Calculated properties

HfSi2 (Cmcm), free-standing 0.47 nm thick (110) film, 8 atomic layers, both faces Si-terminated and cut 0.38 Å above the next Si layer, 300 K, current along [1-10] by RPBE on rescaled r2SCAN geometries (remark: not checked against measurements) -> ballistic electrical conductance per unit width with a rigid -0.2 eV shift of the Fermi level 2.25 G₀/nm, ballistic electrical conductance per unit width with a rigid -0.1 eV shift of the Fermi level 2.08 G₀/nm, ballistic electrical conductance per unit width with a rigid +0.1 eV shift of the Fermi level 2.08 G₀/nm, ballistic electrical conductance per unit width with a rigid +0.2 eV shift of the Fermi level 2.41 G₀/nm
quartz (silica) (P3<sub>2</sub>21), Li<sub>i</sub>–N<sub>O</sub>, net magnetization 1 μB (q = -1), 0 μB (q = -2), metastable geometry for q = -1 by HSE06 (remark: one charge is never the lowest (negative U); the pair isn't bound at some charges; such values missed their lab check) -> reorganization energy in charge state -1, from the optimized geometry of charge state -2 2.29 eV
WSe<sub>2</sub>(1L)/In<sub>2</sub>S<sub>3</sub>(1L) stack (polar In<sub>2</sub>S<sub>3</sub>, α-In<sub>2</sub>Se<sub>3</sub> prototype), (2×2)/(√3×√3)R30° supercell, polar layer strained to match, polarization pointing toward WSe<sub>2</sub> on its tetrahedral side by optB86b-vdW (remark: not checked against measurements) -> electrostatic potential step ΔV (upper minus lower vacuum) 1.507 V
bare α-Al2O3(0001), Co atom (bonded to 5 C and Co) of intact adsorbed dicobalt hexacarbonyl tert-butylacetylene, coverage 0.73 per nm² by PBEsol ΔSCF on r2SCAN+rVV10 geometries (remark: its lab check passed, but had no case like this; its calibration, in a metal, may not carry over; a bond of the surface opens; less sure for a transition metal in a compound) -> Co 2p3/2 core-level binding energy (CLBE, from the surface's pre-adsorption vacuum level, aligned to one measured peak) 786.81 eV
clean Ge(001)-2×1, reaction PH2C(CH3)3(g) → PHC(CH3)3* + H* (dissociative adsorption) at neighbouring atoms of two dimers in one row (bare Ge and bare Ge), 2.56 nm² cell by r2SCAN+rVV10 -> product-state bond length of the newly formed P–Ge bond 2.33 Å, product-state bond length of the newly formed H–Ge bond 1.54 Å
the gas-phase protolysis Pt(CH3)3Cp + N2H4 → Pt(NH2NH)(CH3)2Cp + CH4 by ωB97M-V//ωB97X-D3(BJ) (remark: this method missed its lab check on activation energies) -> singlet TS enthalpy relative to isolated reactants (T = 298 K) 177.5 kJ mol⁻¹
an O vacancy holding one H in amorphous In-W oxide (In:W = 5:1) by HSE06 (remark: a learned potential made the glass; not checked against measurements; the RPA puts such levels lower in energy; single trapped electrons weren't searched, and may be lower in hybrids; some of its traps are shallow in r2SCAN, and may ionise in a larger cell) -> std. dev. of the charge-state transition level ε(+1/-1) over sites 0.19 eV, standard deviation of the (+1/-1) charge transition level over sites, after any downhill hop in each charge state 0.23 eV
AlN(10-10) surface with one OH on every surface Al atom and one H on every surface N atom, etch step *Al + *OH + HCl(g) + H2O(g) → *Al-Cl + H2O(g) + H2O(g) (HCl turning OH into H2O, with H2O as the proton's relay), in-plane cell area of 0.93 nm² by r2SCAN+rVV10 (remark: not checked against measurements; the surface is metastable, as it has a lower form) -> ΔE<sub>ads</sub> of the co-adsorbed reactant pair (negative if favorable) -1.06 eV, energy of the separated products relative to the separated reactants -0.17 eV, adsorbed product complex energy with respect to the isolated reactants -1.25 eV, energy required to desorb both gaseous products 1.08 eV
TiO<sub>2</sub>(001) (anatase, hydroxylated, terminal OH at 4.7 nm⁻²), I atom (in I3Ti; bonded to Ti; accepting an H bond from O; one of 3 alike) of the adsorbed product of the step O-H* + TiI4 → O-TiI3* + HI, surface coverage 0.78 nm⁻² by r2SCAN+rVV10 (remark: the real surface's full reconstruction is left out; the product may have lower forms) -> r(I-Ti) 2.68 Å, H-to-acceptor distance in the hydrogen bond received from oxygen 2.55 Å, height relative to the topmost heavy atom of the surface before adsorption 2.1 Å
O_i near the a-HfO<sub>2</sub>/a-InGaZnO<sub>4</sub> interface, 1.1 Å inside amorphous InGaZnO<sub>4</sub> from interface 1, 1×Hf + 1×O + 1×Zn bonding in charge state +2, 2×In + 1×Zn in charge state -2 by TASK (remark: one site in one model; shallow levels aren't counted; includes a wider rearrangement of the stack; the defect moves or rebonds away from this site) -> energetically favored charge state with the Fermi level at the top of the valence band of amorphous InGaZnO<sub>4</sub> 2 e, equilibrium defect charge in the n-type limit, E<sub>F</sub> = E<sub>C</sub> of amorphous InGaZnO<sub>4</sub> -2 e
NH<sub>2</sub>(ads) on Ni<sub>2</sub>Al<sub>3</sub>(10-11) with Al termination by rev-vdW-DF2 -> Bader net charge Q<sub>ads</sub> -0.87 e, adsorbate-induced work function change, one adsorbate per 1.21 nm² -0.28 eV, highest adsorbate normal-mode frequency (harmonic approximation) 3401 cm-1
one Br atom on free-standing graphene with a single C vacancy whose 3 rim atoms are replaced by N, at the landing position by r2SCAN+rVV10 -> guest harmonic frequency ω (highest mode, sheet held rigid) 130 cm-1
polar orthorhombic (Pca21) ZrO<sub>2</sub> with N on 3.12% of the anion sites and compensating vacancies on 1.56% of the O sites, film normal (111), -2% biaxial strain, Zr<sub>32</sub>O<sub>61</sub>N<sub>2</sub> supercell, collective polarization reversal through the tetragonal phase by r2SCAN+rVV10 -> mean displacement of the anion sublattice relative to the cation sublattice 0.548 Å, mean effective charge of an anion over its switching displacement -1.99 e
amorphous silicon oxycarbide with 9% C and no H (modelled as Si42C10O64), reaction Si-O + CH3OH → Si-OCH3 + H-O of one molecule with one Si-O bond, at one 1.67 Å bond picked for a low transition state, with the attacked Si bonded to 4 O, and the leaving O to 2 Si at an angle of 133° to the bond, before the molecule comes by r2SCAN+rVV10 (remark: the glass is a bond-switching model) -> net atomic charge on the attacked Si (Bader) 3.26 e, Bader charge q(O) of the leaving atom -1.61 e
Si<sub>3</sub>H<sub>8</sub>* → SiH<sub>3</sub>SiHSiH<sub>3</sub>* + H* on Si-terminated Mo<sub>3</sub>Si(110) with 8.9 Si/nm² preadsorbed, A = 1.35 nm² by optB88-vdW//rev-vdW-DF2 (remark: not checked against measurements) -> reaction energy relative to isolated adsorbed species, without coadsorbate interactions -0.90 eV
N<sub>2</sub>H<sub>4</sub> + I → NH<sub>2</sub>NH + HI reaction with all species adsorbed on Hf/N-terminated HfN(100) by r2SCAN+rVV10//rev-vdW-DF2 (remark: the same calculation in rev-vdW-DF2 missed its lab check; freeing the products takes more than this barrier; a lower minimum lies just before the saddle; probably too high; no saddle, and the path may rise further; a reactant or product has no intact minimum) -> activation energy along the proposed path, from separately adsorbed reactants 1.82 eV
baddeleyite (zirconia), Sc<sub>Zr</sub>–N<sub>O</sub>, charge +1, spin 1/2, on the O site with 3 Zr at a mean 2.09 Å, about C1 symmetry, nucleus: Zr with 7 O at 2.04 to 2.29 Å, 3.11 Å from the atom with the most spin by r2SCAN on HSE06 geometries -> quadrupole interaction constant eQV_zz/h for zirconium-91 -35.8 MHz, site spin magnetisation (Voronoi-cell integration) 0.013 electrons
reaction Cu(hfac)(vtms)* → Cu(vtms)* + hfac* on Al-terminated θ-CuAl2(001) precovered with 13.7 H per nm², 1.83 nm² cell, hfac: hexafluoroacetylacetonate, vtms: vinyltrimethylsilane, SiC5H12 by optB88-vdW//rev-vdW-DF2 (remark: the same calculation in rev-vdW-DF2 missed its lab check on clean surfaces' barriers; the surface itself rearranges; the layer rearranges into a higher form than its reference, and a lower one may exist; may include a further rebuilding of the surface; it binds differently on the clean surface) -> change in apparent activation energy relative to the clean surface, both measured from the gas phase 0.48 eV
zincblende indium phosphide (F-43m), Ru<sub>In</sub> defect, total magnetization (μB): 0 for q = +1, 1 for q = 0 by r2SCAN (remark: this method missed its lab check) -> ε(+/0) − E<sub>v</sub> 0.68 eV, E<sub>c</sub> − ε(+/0) 0.34 eV
fluorinated β-Ga2O3(010), with 11.6 F per nm², ligand transfer F* + SiCl(CH3)3 → Cl* + SiF(CH3)3, which hands Cl to a top Ga atom (originally bonded to 3 F and 2 O), 1.37 nm² cell by RPBE//r2SCAN+rVV10 (remark: r2SCAN+rVV10 missed its lab check on barriers; the surface is metastable, as it has a lower form) -> activation energy from the adsorbed state 0.65 eV, apparent activation barrier relative to the separated reactants 0.86 eV, energy barrier of the back reaction from the adsorbed products 1.14 eV
tetragonal (P42/nmc) ZrO2 with Sr on 3.12% of the cation sites and Ta on 6.25% of the cation sites, stress-free, one quasi-random Zr29Ta2SrO64 cell by r2SCAN+rVV10 (remark: this method missed its lab check) -> energy relative to the polar orthorhombic Pca2_1 phase 21.2 meV per formula unit
nitrided SiO<sub>2</sub>/4H-SiC (polar faces), C atom (bonded to 1 H at 1.09 Å and 3 Si at 1.87 to 1.88 Å; bonded to the added H; 3.4 Å into the 4H-SiC from the interface at the C face (000-1) of 4H-SiC) at interstitial H (charge +1; 2.3 Å into the 4H-SiC from the interface at the C face (000-1) of 4H-SiC) in a stack by r2SCAN ΔSCF on HSE06 geometries (remark: atoms' shifts narrowly missed their lab check; one small model of the interface) -> C 1s CLS vs. the mean BE inside defect-free 4H-SiC 0.69 eV
amorphous phase of In-Ga-Zn-O with 1:2:1 cation stoichiometry, O atom (bonded to 1 In and 2 Ga; 2.72 Å from the defect) at an O vacancy holding one H (charge +1; as H on metal; the missing O was bonded to 2 In, 1 Ga and 1 Zn; nearest metals Zn at 2.0 Å, In at 2.2 Å, In at 2.3 Å, Ga at 2.5 Å and In at 3.3 Å) by r2SCAN (remark: not checked against measurements; a learned potential made the glass; without the cell's charged background, about 0.2 eV higher per unit of positive charge; with the core hole its sign may differ) -> initial-state O 1s binding energy relative to the average for oxygen in the defect-free film 0.44 eV, initial-state O 1s core-level shift (CLS) from the same atom's binding energy in the pristine structure 0.36 eV
bare GaN(10-10), F atom (in F5W; bonded to W, and to Ga of the surface) of the adsorbed product of the step WF6 → WF5* + F*, coverage 1.01 per nm² by HSE06 ΔSCF on r2SCAN+rVV10 geometries (remark: its lab check passed, but had no case like this; the product may have lower forms) -> F 1s core-level binding energy (CLBE, from the surface's pre-adsorption vacuum level, aligned to one measured peak) 690.83 eV
reaction Ni(tmeda)Cl2* + SiCl3* → Ni(tmeda)Cl* + SiCl4* on Ni/Si-terminated NiSi(010) (axes b < a < c), tmeda: tetramethylethylenediamine by harmonic transition-state theory on rev-vdW-DF2 (remark: this method missed its lab check on barriers) -> log10 of the forward rate coefficient in s⁻¹ per surface site at 200 °C, for unit coverages of the reactants -4.3, log10 of the forward rate coefficient in s⁻¹ per surface site at 300 °C, for unit coverages of the reactants -1.4, log10 of the forward rate coefficient in s⁻¹ per surface site at 400 °C, for unit coverages of the reactants 0.7, 300 °C reverse rate constant per site at unit coverages, log10(k/s⁻¹) 2.9
the gas-phase dissociative ionization e⁻ + Mo(acac)3 → Mo(acac)2 + acac⁺ (rearranged) + 2 e⁻, acac: acetylacetonato by B2GP-PLYP-D3(BJ)//ωB97X-D3(BJ) (remark: not checked against measurements) -> thermochemical threshold at 0 K 12.56 eV
the gas-phase abstraction In(CH3)3 + F → In(CH2)(CH3)2 + HF by ωB97M-V//ωB97X-D3(BJ) (remark: this method missed its lab check on activation energies; the saddle lies below the separated products) -> enthalpy barrier at 298 K with respect to the free reactants on the doublet potential energy surface -160.6 kJ mol⁻¹
gaseous Ru(acac)(CO)2, name: (acetylacetonato)dicarbonylruthenium by binary-encounter-Bethe (BEB) theory on G0W0 levels//ωB97X-D3(BJ) (remark: not checked against measurements) -> total electron-impact ionization cross section Q<sub>ion</sub>(70 eV) 27.8 Å², total electron-impact ionization cross section Q<sub>ion</sub>(100 eV) 27.7 Å², total electron-impact ionization cross section Q<sub>ion</sub>(200 eV) 22.9 Å², total electron-impact ionization cross section Q<sub>ion</sub>(500 eV) 13.9 Å², total electron-impact ionization cross section Q<sub>ion</sub>(1000 eV) 8.51 Å²
gaseous SO2(OH), name: hydroxodioxosulfur by G0W0@ωB97X-D3(BJ)//ωB97X-D3(BJ) (remark: not checked against measurements) -> binding energy of occupied level 13 counted down from the HOMO, degenerate levels counted once 22.1 eV, binding energy of occupied level 14 counted down from the HOMO, degenerate levels counted once 22.6 eV, binding energy of occupied level 15 counted down from the HOMO, degenerate levels counted once 32.3 eV, binding energy of occupied level 16 counted down from the HOMO, degenerate levels counted once 33.2 eV, binding energy of occupied level 17 counted down from the HOMO, degenerate levels counted once 35.8 eV
Rh (rhodium) (Fm-3m), compressed along the [110] axis, cell otherwise free to relax by r2SCAN -> tensile modulus at low strain 432 GPa
solid Cr(C14H17)2 (C14H17 has SMILES Cc1cc2c(C)c(C)c(C)c(C)c2[cH-]1), molecular crystal in the C2/c structure, primitive cell of 2 formula units by r2SCAN+rVV10//rev-vdW-DF2 (remark: the same calculation in rev-vdW-DF2 missed its lab check on differences between like compounds) -> static sublimation energy without vibrational contributions 162.3 kJ mol⁻¹, ΔH<sub>sub</sub>(298 K) estimated as ΔE<sub>static</sub> − 2RT 157.4 kJ mol⁻¹
tetragonal rutile tin dioxide, Zn<sub>Sn</sub>–Ta<sub>Sn</sub>, charge +1, spin 1, about C1 symmetry, nucleus: Sn with 6 O at 2.03 to 2.07 Å, 4.7 Å from the atom with the most spin by HSE06 (remark: the isotropic part lacks core polarization) -> ¹¹⁹Sn isotropic hyperfine parameter 11.5 MHz, ¹¹⁹Sn dipolar hyperfine coupling T (A∥ = a<sub>iso</sub> + 2T) 0.19 MHz